Simulation summary

## transition state of the gas-phase ligand exchange Cu(P(CH3)3)(acac) + Al(CH3)3 → Cu(P(CH3)3)(CH3) + Al(acac)(CH3)2, singlet path; acac: acetylacetonate
ωB97X-D3(BJ) results
magnitude of the imaginary frequency: 73 cm-1
total Hirshfeld charge on the first reactant's atoms: 0.25 e

## transition state of the gas-phase protolysis Ru(acac)3 + HCl → Ru(acac)2Cl + Hacac, doublet path; Hacac: acetylacetone (enol), acac: acetylacetonate
ωB97X-D3(BJ) results
magnitude of the imaginary frequency: 152 cm-1
total Hirshfeld charge on the first reactant's atoms: 0.30 e
net spin population on the first reactant's atoms: 0.97

## the transition state of the gas-phase abstraction Rh(EtCp)(CO)2 + OH → Rh(cyclo[C(CHCH3)CHCHCHCH])(CO)2 + H2O, doublet path
ωB97X-D3(BJ) results
magnitude of the imaginary frequency: 1694 cm-1
Rh-O distance (additional bond between the two reactants): 2.45 Å
Rh-O Mayer bond order (additional bond between the two reactants): 0.31
total Hirshfeld charge on the first reactant's atoms: 0.24 e
net spin population on the first reactant's atoms: 0.77

## transition state of the gas-phase ligand exchange Ni(CH2CHCH2)Cp + SiF4 → NiCpF + SiF3CH2CHCH2, step 2 of 2 along the singlet reaction coordinate
ωB97X-D3(BJ) results
remark: spin-contaminated
magnitude of the imaginary frequency: 55 cm-1
total Hirshfeld charge on the first reactant's atoms: 0.32 e
magnitude of the net spin population on the first reactant's atoms: 0.02

## gas-phase Zr(N(CH$_{3}$)$_{2}$)4/Si$_{2}$H$_{6}$ silylation transition state leading to Zr(N(CH$_{3}$)$_{2}$)3(SiH$_{3}$) + SiH$_{3}$N(CH$_{3}$)$_{2}$, singlet PES
ωB97X-D3(BJ) results
magnitude of the imaginary frequency: 220 cm-1
Zr-Si distance (additional bond between the two reactants): 2.86 Å
Zr-Si Mayer bond order (additional bond between the two reactants): 0.27
Zr-H distance (additional bond between the two reactants): 2.43 Å
Zr-H Mayer bond order (additional bond between the two reactants): 0.15
total Hirshfeld charge on the first reactant's atoms: 0.15 e

## the transition state of the gas-phase ligand exchange NbBr5 + BCl3 → NbBr4Cl + BBrCl2, singlet path, step 2 of 2
ωB97X-D3(BJ) results
magnitude of the imaginary frequency: 179 cm-1
total Hirshfeld charge on the first reactant's atoms: 0.14 e

## activated complex in the gas-phase protolytic reaction between SiF$_{2}$(CH$_{3}$)$_{2}$ and HF that yields SiF$_{3}$CH$_{3}$ and CH$_{4}$, singlet PES
ωB97X-D3(BJ) results
magnitude of the imaginary frequency: 929 cm-1
Si-H distance (additional bond between the two reactants): 1.80 Å
Si-H Mayer bond order (additional bond between the two reactants): 0.15
total Hirshfeld charge on the first reactant's atoms: 0.08 e

## the transition state of the gas-phase protolysis Ta(OH)3Cl2 + H2O → Ta(OH)4Cl + HCl, singlet path
ωB97X-D3(BJ) results
magnitude of the imaginary frequency: 176 cm-1
total Hirshfeld charge on the first reactant's atoms: 0.05 e

## the transition state of the gas-phase protolysis ReF6 + HCl → ReClF5 + HF, doublet path
ωB97X-D3(BJ) results
magnitude of the imaginary frequency: 614 cm-1
total Hirshfeld charge on the first reactant's atoms: -0.12 e
net spin population on the first reactant's atoms: 1.00

## gas-phase transition state leading from RhH(CO)$_{3}$ and CH$_{3}$CH$_{2}$I to the oxidative-addition product RhH(C$_{2}$H$_{5}$)I(CO)$_{3}$, singlet PES
ωB97X-D3(BJ) results
magnitude of the imaginary frequency: 476 cm-1
total Hirshfeld charge on the first reactant's atoms: 0.02 e

## transition state of the gas-phase ligand metathesis of SiHCl$_{2}$CH$_{2}$CH$_{3}$ with Zn(C$_{2}$H$_{5}$)$_{2}$ yielding SiHCl(CH$_{2}$CH$_{3}$)$_{2}$ and Zn(C$_{2}$H$_{5}$)Cl, singlet PES
ωB97X-D3(BJ) results
magnitude of the imaginary frequency: 206 cm-1
Si-Zn distance (additional bond between the two reactants): 2.68 Å
Si-Zn Mayer bond order (additional bond between the two reactants): 0.12
Cl-Zn distance (additional bond between the two reactants): 2.57 Å
Cl-Zn Mayer bond order (additional bond between the two reactants): 0.27
total Hirshfeld charge on the first reactant's atoms: -0.09 e

## transition state of the gas-phase ligand exchange SiH2I2 + Al(N(CH3)2)3 → SiH2IN(CH3)2 + Al(N(CH3)2)2I, singlet PES
ωB97X-D3(BJ) results
magnitude of the imaginary frequency: 31 cm-1
total Hirshfeld charge on the first reactant's atoms: 0.18 e

## transition state of the gas-phase ligand metathesis of TaHI$_{4}$ with AlH$_{3}$ yielding TaH$_{2}$I$_{3}$ and AlH$_{2}$I, step 2 of 2 along the singlet reaction coordinate
ωB97X-D3(BJ) results
magnitude of the imaginary frequency: 44 cm-1
Ta-Al distance (additional bond between the two reactants): 3.22 Å
Ta-Al Mayer bond order (additional bond between the two reactants): 0.18
I-Al distance (additional bond between the two reactants): 2.71 Å
I-Al Mayer bond order (additional bond between the two reactants): 0.53
total Hirshfeld charge on the first reactant's atoms: 0.14 e

## gas-phase transition state leading from CoH(PF$_{3}$)$_{3}$ and CH$_{3}$CH$_{2}$I to the oxidative-addition product CoH(C$_{2}$H$_{5}$)I(PF$_{3}$)$_{3}$, singlet PES
ωB97X-D3(BJ) results
magnitude of the imaginary frequency: 454 cm-1
total Hirshfeld charge on the first reactant's atoms: -0.11 e

## transition state of the gas-phase ligand exchange Ir(acac)3 + AlH3 → IrH(acac)2 + AlH2(acac), singlet path; acac: acetylacetonate
ωB97X-D3(BJ) results
magnitude of the imaginary frequency: 110 cm-1
Ir-Al distance (additional bond between the two reactants): 2.69 Å
Ir-Al Mayer bond order (additional bond between the two reactants): 0.37
C-Al distance (additional bond between the two reactants): 2.07 Å
C-Al Mayer bond order (additional bond between the two reactants): 0.69
total Hirshfeld charge on the first reactant's atoms: 0.15 e

## activated complex in the gas-phase protolytic reaction between HfCl$_{4}$ and PH$_{3}$ that yields Hf(PH$_{2}$)Cl$_{3}$ and HCl, singlet PES
ωB97X-D3(BJ) results
magnitude of the imaginary frequency: 542 cm-1
total Hirshfeld charge on the first reactant's atoms: -0.05 e

## transition state of the gas-phase addition MoO2Br2 + SiCl(CH3)3 → MoO(Si(CH3)3(O))Br2Cl, singlet PES
ωB97X-D3(BJ) results
magnitude of the imaginary frequency: 191 cm-1
total Hirshfeld charge on the first reactant's atoms: -0.07 e

## activated complex of the gas-phase oxygen transfer RhH(PF$_{3}$)$_{3}$ + N$_{2}$O → RhH(O)(PF$_{3}$)$_{3}$ + N$_{2}$, step 2 of 2 on the triplet surface
ωB97X-D3(BJ) results
magnitude of the imaginary frequency: 647 cm-1
total Hirshfeld charge on the first reactant's atoms: 0.38 e
net spin population on the first reactant's atoms: 1.00

## activated complex in the gas-phase protolytic reaction between Mo(OH)F$_{5}$ and H$_{2}$O that yields Mo(OH)$_{2}$F$_{4}$ and HF, singlet PES
ωB97X-D3(BJ) results
magnitude of the imaginary frequency: 461 cm-1
total Hirshfeld charge on the first reactant's atoms: -0.05 e

## transition state of the gas-phase ligand exchange InF3 + Si(CH3)3(N(CH3)2) → In(N(CH3)2)F2 + SiF(CH3)3, singlet PES
ωB97X-D3(BJ) results
magnitude of the imaginary frequency: 102 cm-1
total Hirshfeld charge on the first reactant's atoms: -0.12 e

## activated complex in the gas-phase protolytic reaction between SnClI and HI that yields SnI$_{2}$ and HCl, singlet PES
ωB97X-D3(BJ) results
magnitude of the imaginary frequency: 391 cm-1
total Hirshfeld charge on the first reactant's atoms: -0.06 e

## the first transition state in the aqueous cleavage of the Sc-O bond of Sc(OH)2(H2O)-OSc(OH)2(H2O) (a cluster model of Sc2O3) by F⁻, 3 further explicit waters, etchant at 1 mol/L, a path on which the metal first binds the new group; at this point: Sc-F forms
B3LYP-D4/C-PCM results
magnitude of the imaginary frequency: 114 cm-1
angle between the forming bond and the bond to the leaving group: 77 degrees

## transition state of the gas-phase ligand metathesis of WOF$_{4}$ with BCl$_{3}$ yielding WOClF$_{3}$ and BCl$_{2}$F, step 2 of 2 along the singlet reaction coordinate
ωB97X-D3(BJ) results
magnitude of the imaginary frequency: 110 cm-1
total Hirshfeld charge on the first reactant's atoms: 0.07 e

## transition state of the gas-phase ligand exchange Ni(acac)2 + AlH(CH3)2 → NiH(acac) + Al(acac)(CH3)2, triplet path, step 2 of 2; acac: acetylacetonate
ωB97X-D3(BJ) results
magnitude of the imaginary frequency: 70 cm-1
Ni-Al distance (additional bond between the two reactants): 2.43 Å
Ni-Al Mayer bond order (additional bond between the two reactants): 0.34
Ni-C distance (additional bond between the two reactants): 2.26 Å
Ni-C Mayer bond order (additional bond between the two reactants): 0.40
total Hirshfeld charge on the first reactant's atoms: 0.01 e